Computed values

1. AlCuOS (P21/c, no. 14): r2SCAN shear elastic modulus 22 GPa, E 58 GPa
2. CrBa2N3 (Cmce, no. 64): r2SCAN shear elastic modulus 37 GPa, E 96 GPa
3. LaSi2 (P6/mmm, no. 191): r2SCAN shear elastic modulus 23 GPa, E 64 GPa
4. FeNa2Cl4 (Pbam, no. 55): r2SCAN+U+rVV10 shear elastic modulus 16 GPa, E 41 GPa
5. Ba4SbCl5 (Immm, no. 71): r2SCAN shear elastic modulus 12 GPa, E 31 GPa
6. tetragonal TiPbO3: r2SCAN shear elastic modulus 44 GPa, E 110 GPa [experimental value: Young's modulus 81 GPa (298 K)]
7. MgPd2Sb (Fm-3m): r2SCAN+rVV10 shear elastic modulus 32 GPa, E 89 GPa
8. Cu2MnAs2O8 (P-1, no. 2): r2SCAN+U shear elastic modulus 39 GPa, E 102 GPa
9. CuNi3Y3 (Cmcm, no. 63): r2SCAN shear elastic modulus 23 GPa, E 63 GPa
10. Ru2La3Ge4 (C2/m, no. 12): r2SCAN+rVV10 shear elastic modulus 42 GPa, E 109 GPa
11. ordered Cd0.25Zn0.75O (Pmn21, no. 31): r2SCAN shear elastic modulus 33 GPa, E 92 GPa
12. Ca7MgPt24O48 (Cmmm): r2SCAN shear elastic modulus 74 GPa, E 197 GPa
13. V2BiGdO8 (I-4m2, no. 119): r2SCAN+U shear elastic modulus 43 GPa, E 116 GPa
14. Cu3TbTe3 (R-3, no. 148): r2SCAN+rVV10 shear elastic modulus 13 GPa, E 35 GPa
15. RuTa8 (R-3, no. 148): r2SCAN+rVV10 shear elastic modulus 69 GPa, E 187 GPa
16. Sc4Sb3Se (Cmmm, no. 65): PBEsol shear elastic modulus 43 GPa, E 108 GPa
17. BiHf2 (C2/m, no. 12): r2SCAN+rVV10 shear elastic modulus 56 GPa, E 143 GPa
18. IrSb (P63/mmc, no. 194): PBEsol shear elastic modulus 63 GPa, E 170 GPa
19. AlBi8Y7Ca8Se32 (Cm, no. 8): r2SCAN shear elastic modulus 26 GPa, E 63 GPa
20. ZnHf3N (Cmcm, no. 63): r2SCAN+rVV10 shear elastic modulus 106 GPa, E 262 GPa
21. GaNi2Ti2 (P42/mnm, no. 136): r2SCAN shear elastic modulus 60 GPa, E 161 GPa
22. VNb3S6 (P6322, no. 182): r2SCAN shear elastic modulus 75 GPa, E 180 GPa
23. Ca2Ir (Fm-3m): r2SCAN shear elastic modulus 21 GPa, E 55 GPa
24. La6MgSi2 (Immm): r2SCAN shear elastic modulus 22 GPa, E 56 GPa
25. AlBiO4 (Cmmm, no. 65): r2SCAN shear elastic modulus 101 GPa, E 259 GPa
26. Sn3In3Ca2 (Pmmm, no. 47): r2SCAN shear elastic modulus 15 GPa, E 41 GPa
27. Fe14TiGe (Cmmm, no. 65): r2SCAN shear elastic modulus 73 GPa, E 190 GPa
28. CoNiO3 (P-1, no. 2): r2SCAN+U shear elastic modulus 109 GPa, E 278 GPa
29. Mn2RaP2 (I4/mmm, no. 139): r2SCAN shear elastic modulus 37 GPa, E 91 GPa
30. SnHfCu2 (P63/mmc, no. 194): r2SCAN shear elastic modulus 52 GPa, E 139 GPa
31. Ag4SbSe5 (I4/m, no. 87): r2SCAN shear elastic modulus 24 GPa, E 64 GPa
32. HgBiP (P3m1): r2SCAN+rVV10 shear elastic modulus 15 GPa, E 39 GPa